Simulation summary

Task: estimate the r2SCAN meta-GGA result for LaYGaAl intermetallic (F-43m).
Answer: formation energy -0.5 eV/atom

Q: What does r2SCAN+rVV10 give for the thallium scandium protactinium selenide Tl2Sc2PaSe6 (C2/m)?
A: The formation energy is -1.5 eV/atom.

Q: What does r2SCAN+rVV10 give for C13H10IN3O7 (P-1)?
A: The formation energy is -0.2 eV/atom.

Q: What does r2SCAN+rVV10 give for GeTe3V (R-3)?
A: The formation energy is -0.3 eV/atom.

Q: What does r2SCAN meta-GGA give for ScZrCo (Cm)?
A: The formation energy is -0.2 eV/atom.

Task: estimate the r2SCAN meta-GGA result for V8Mo4Cr intermetallic (C2/m).
Answer: formation energy -0.1 eV/atom

Q: What does r2SCAN meta-GGA give for the titanium cobalt germanide Ti6CoGe2 (P-62m)?
A: The formation energy is -0.5 eV/atom.

Task: estimate the r2SCAN meta-GGA result for the barium protactinium oxide BaPa4O10 (R-3m).
Answer: formation energy -3.8 eV/atom

Task: estimate the r2SCAN+U result for the barium holmium cobalt oxide BaHo2CoO5 (Pnma).
Answer: formation energy -3.2 eV/atom

Task: estimate the r2SCAN meta-GGA result for K3Pu2O5F2 (I4/mmm).
Answer: formation energy -2.9 eV/atom

Task: estimate the r2SCAN meta-GGA result for SrSiO3 (Pm-3m).
Answer: formation energy -3.0 eV/atom
Experiment gives SrSiO3 (C2/c) a formation enthalpy of -1633.9 kJ/mol (298 K).

Task: estimate the r2SCAN meta-GGA result for the silver platinum oxide AgPt2O6 (P-31m).
Answer: formation energy -0.4 eV/atom

Task: estimate the r2SCAN+rVV10 result for the lithium cadmium indium chloride LiCdIn2Cl5 (Cmc2_1).
Answer: formation energy -1.4 eV/atom

Q: What does r2SCAN+rVV10 give for the barium scandium palladium antimonide Ba2ScPd3Sb4 (P-4m2)?
A: The formation energy is -1.0 eV/atom.

Task: estimate the r2SCAN+rVV10 result for the cesium strontium neptunium chloride CsSrNpCl6 (P-31c).
Answer: formation energy -2.5 eV/atom

Q: What does r2SCAN+rVV10 give for the cesium thorium tin telluride Cs2ThSnTe4 (P2/m)?
A: The formation energy is -1.2 eV/atom.

Q: What does r2SCAN+U give for Ca3FeMg3NaO24Si8 (P2)?
A: The formation energy is -3.1 eV/atom.

Task: estimate the r2SCAN meta-GGA result for CrNiIr2 intermetallic (P4/mmm).
Answer: formation energy -0.1 eV/atom

Q: What does r2SCAN meta-GGA give for ClF6K3Re (P4/mbm)?
A: The formation energy is -2.7 eV/atom.

Q: What does r2SCAN meta-GGA give for Sr2GaSn2 intermetallic (C2/m)?
A: The formation energy is -0.6 eV/atom.

Q: What does r2SCAN meta-GGA give for MnRhZnGa intermetallic (F-43m)?
A: The formation energy is -0.4 eV/atom.

Task: estimate the r2SCAN+rVV10 result for C12H10O4 (P-1).
Answer: formation energy -0.3 eV/atom

Q: What does r2SCAN meta-GGA give for Sr4Au5Zn2 intermetallic (P2/m)?
A: The formation energy is -0.7 eV/atom.

Q: What does r2SCAN meta-GGA give for the strontium titanium ruthenium oxide Sr3Ti2RuO9 (P-3m1)?
A: The formation energy is -3.0 eV/atom.